Calculated properties

InGaZnO₄ quenched into the amorphous state at 270 K ps⁻¹, O atom (bonded to 2 In and 1 Ga; 3.37 Å from the defect) at interstitial H (charge -1; as H on metal; nearest metals Zn at 1.6 Å, In at 1.8 Å, Zn at 3.0 Å, Ga at 3.2 Å and In at 3.3 Å) by DFT-r2SCAN (remark: such values missed their lab check; a learned potential made the glass; usually not the lowest form at this charge; includes a lasting rearrangement of the glass) => ¹⁷O quadrupolar coupling constant C_Q 5.89 MHz, electric-field-gradient (EFG) asymmetry η 0.29